{"formula": "dissociative ionization of gas-phase Ir(O)H by electron impact to give IrH⁺ + O + 2e⁻", "xc": "r2SCAN-D4//ωB97X-D3(BJ)", "remark": "not checked against measurements", "thermodynamic threshold (T = 0 K) [eV]": 13.97}
{"formula": "electron ionization of gaseous Rh(CO)(PH3) with neutral loss of Rh(PH3) to leave CO⁺ and 2 free electrons", "xc": "PBE0-D3(BJ)//ωB97X-D3(BJ)", "remark": "not checked against measurements", "thermodynamic threshold (T = 0 K) [eV]": 15.82}
{"formula": "gas-phase dissociative electron attachment e⁻ + B(CH2SiMe3)Cl2 → BCl2 + CH2SiMe3⁻", "xc": "r2SCAN-D4//ωB97X-D3(BJ)", "remark": "not checked against measurements", "thermodynamic threshold (T = 0 K) [eV]": 3.61}
{"formula": "dissociative electron capture by gaseous RuCl2(CO)4 to give RuCl(CO)4⁻ and atomic chlorine", "xc": "PBE0-D3(BJ)//ωB97X-D3(BJ)", "remark": "not checked against measurements", "thermodynamic threshold (T = 0 K) [eV]": 0.27}
{"formula": "the gas-phase ion-pair formation e⁻ + CHI3 → CI3⁺ + H⁻ + e⁻", "xc": "CCSD(T)//ωB97X-D3(BJ)", "remark": "not checked against measurements", "thermodynamic threshold (T = 0 K) [eV]": 10.59}
{"formula": "gas-phase dissociative ionization e⁻ + RhMeCl2 → RhMeCl⁺ + Cl + 2 e⁻", "xc": "r2SCAN-D4//ωB97X-D3(BJ)", "remark": "not checked against measurements; a ground state's spin is unsure", "thermodynamic threshold (T = 0 K) [eV]": 11.86}
{"formula": "electron-induced loss of a singly charged chlorine cation from gas-phase NClBr leaving neutral NBr and 2 free electrons", "xc": "B2GP-PLYP-D3(BJ)//ωB97X-D3(BJ)", "remark": "not checked against measurements", "thermodynamic threshold (T = 0 K) [eV]": 14.86}
{"formula": "gas-phase ion-pair formation e⁻ + 4-MeC6H4NH2 → C7H7⁺ (SMILES Cc1cc[c]cc1) + NH2⁻ + e⁻", "case": "parent molecule: 4-methylaniline", "xc": "r2SCAN-D4//ωB97X-D3(BJ)", "remark": "not checked against measurements", "thermodynamic threshold (T = 0 K) [eV]": 11.74}
{"formula": "gas-phase ion-pair formation e⁻ + P(vinyl) → P⁻ + C2H3⁺ + e⁻", "xc": "ωB97M-V//ωB97X-D3(BJ)", "remark": "not checked against measurements", "thermodynamic threshold (T = 0 K) [eV]": 11.44}
{"formula": "gas-phase dissociative electron attachment e⁻ + AlHEt2 → AlHEt + C2H5⁻", "xc": "ωB97M-V//ωB97X-D3(BJ)", "remark": "not checked against measurements", "thermodynamic threshold (T = 0 K) [eV]": 3.57}
{"formula": "H⁻ production by DEA to gas-phase RuHCl with RuCl as the neutral fragment", "xc": "CCSD(T)//ωB97X-D3(BJ)", "remark": "not checked against measurements; a ground state's spin is unsure", "thermodynamic threshold (T = 0 K) [eV]": 1.80}
{"formula": "Cl⁻ production by DEA to gas-phase IrClBr3 with IrBr3 as the neutral fragment", "xc": "r2SCAN-D4//ωB97X-D3(BJ)", "remark": "not checked against measurements; a ground state's spin is unsure", "thermodynamic threshold (T = 0 K) [eV]": -1.10}
{"formula": "electron-induced ion-pair dissociation of gaseous InCl2(PH3) into PH3⁺ and InCl2⁻", "xc": "ωB97M-V//ωB97X-D3(BJ)", "remark": "not checked against measurements", "thermodynamic threshold (T = 0 K) [eV]": 6.96}
{"formula": "gas-phase dissociative ionization e⁻ + SiF3(OSiMe3) → SiF3⁺ + OSiMe3 + 2 e⁻", "xc": "B2GP-PLYP-D3(BJ)//ωB97X-D3(BJ)", "remark": "not checked against measurements", "thermodynamic threshold (T = 0 K) [eV]": 15.42}
{"formula": "electron-induced loss of a singly charged chlorine cation from gas-phase PtCl2(CO) leaving neutral PtCl(CO) and 2 free electrons", "xc": "CCSD(T)//ωB97X-D3(BJ)", "remark": "not checked against measurements", "thermodynamic threshold (T = 0 K) [eV]": 15.45}
{"formula": "gas-phase dissociative ionization e⁻ + MoF5(NHtBu) → MoF4(NHtBu)⁺ + F + 2 e⁻", "xc": "B2GP-PLYP-D3(BJ)//ωB97X-D3(BJ)", "remark": "not checked against measurements", "thermodynamic threshold (T = 0 K) [eV]": 11.89}
{"formula": "electron-impact ion-pair formation from gas-phase SiF2(OH)2 yielding SiF2(OH)⁺ and OH⁻", "xc": "CCSD(T)//ωB97X-D3(BJ)", "remark": "not checked against measurements", "thermodynamic threshold (T = 0 K) [eV]": 12.40}
{"formula": "electron-induced heterolytic cleavage AsF2 → AsF⁺ + F⁻ in the gas phase", "xc": "CCSD(T)//ωB97X-D3(BJ)", "remark": "not checked against measurements", "thermodynamic threshold (T = 0 K) [eV]": 10.52}
{"formula": "dissociative electron capture by gaseous GeF3(OH) to give GeF2(OH)⁻ and atomic fluorine", "xc": "PBE0-D3(BJ)//ωB97X-D3(BJ)", "remark": "not checked against measurements", "thermodynamic threshold (T = 0 K) [eV]": 1.94}
{"formula": "gas-phase dissociative electron attachment e⁻ + GeMeCl2 → GeMeCl⁻ + Cl", "xc": "r2SCAN-D4//ωB97X-D3(BJ)", "remark": "not checked against measurements", "thermodynamic threshold (T = 0 K) [eV]": 1.71}
{"formula": "gas-phase dissociative electron attachment e⁻ + InMe2Cl → InMeCl + CH3⁻", "xc": "ωB97M-V//ωB97X-D3(BJ)", "remark": "not checked against measurements", "thermodynamic threshold (T = 0 K) [eV]": 2.65}
{"formula": "gas-phase dissociative electron attachment e⁻ + GeCl3(NHtBu) → GeCl3⁻ + NHtBu", "xc": "ωB97M-V//ωB97X-D3(BJ)", "remark": "not checked against measurements", "thermodynamic threshold (T = 0 K) [eV]": -0.50}
{"formula": "electron-induced loss of a singly charged fluorine cation from gas-phase RuF2(CO) leaving neutral RuF(CO) and 2 free electrons", "xc": "B2GP-PLYP-D3(BJ)//ωB97X-D3(BJ)", "remark": "not checked against measurements", "thermodynamic threshold (T = 0 K) [eV]": 21.50}
{"formula": "gas-phase ion-pair formation e⁻ + GeMe3(O2CH) → GeMe2(O2CH)⁺ + CH3⁻ + e⁻", "xc": "r2SCAN-D4//ωB97X-D3(BJ)", "remark": "not checked against measurements", "thermodynamic threshold (T = 0 K) [eV]": 9.46}
{"formula": "appearance of Au⁺ from gas-phase AuS under electron impact (co-products: S + 2 e⁻)", "xc": "CCSD(T)//ωB97X-D3(BJ)", "remark": "not checked against measurements; includes a large, rough spin-orbit shift", "thermodynamic threshold (T = 0 K) [eV]": 11.82}
{"formula": "gas-phase dissociative electron attachment e⁻ + Ru(EtCp) → Ru⁻ + EtCp", "xc": "PBE0-D3(BJ)//ωB97X-D3(BJ)", "remark": "not checked against measurements; an atom's spin-orbit lowering may be too small", "thermodynamic threshold (T = 0 K) [eV]": 2.27}
{"formula": "gas-phase dissociative ionization e⁻ + AlMe(SiMe3) → AlMe + SiMe3⁺ + 2 e⁻", "xc": "B2GP-PLYP-D3(BJ)//ωB97X-D3(BJ)", "remark": "not checked against measurements", "thermodynamic threshold (T = 0 K) [eV]": 7.59}
{"formula": "electron-impact ion-pair formation from gas-phase SnH(OH)3 yielding SnH(OH)2⁺ and OH⁻", "xc": "B2GP-PLYP-D3(BJ)//ωB97X-D3(BJ)", "remark": "not checked against measurements", "thermodynamic threshold (T = 0 K) [eV]": 9.78}
{"formula": "gas-phase dissociative ionization e⁻ + SiH(NHMe) → Si(NHMe) + H⁺ + 2 e⁻", "xc": "PBE0-D3(BJ)//ωB97X-D3(BJ)", "remark": "not checked against measurements", "thermodynamic threshold (T = 0 K) [eV]": 16.69}
{"formula": "the gas-phase dissociative ionization e⁻ + BMe2(SiCl3) → BMe2 + SiCl3⁺ + 2 e⁻", "xc": "PBE0-D3(BJ)//ωB97X-D3(BJ)", "remark": "not checked against measurements", "thermodynamic threshold (T = 0 K) [eV]": 11.65}
{"formula": "gas-phase dissociative electron attachment e⁻ + Ti(NEtMe)2 → Ti(NEtMe)⁻ + NEtMe", "xc": "B2GP-PLYP-D3(BJ)//ωB97X-D3(BJ)", "remark": "not checked against measurements", "thermodynamic threshold (T = 0 K) [eV]": 2.98}
{"formula": "gas-phase electron-impact dissociative ionization e + ScCl3(AsH3) → ScCl3⁺ + AsH3 + 2e", "xc": "CCSD(T)//ωB97X-D3(BJ)", "remark": "not checked against measurements", "thermodynamic threshold (T = 0 K) [eV]": 11.90}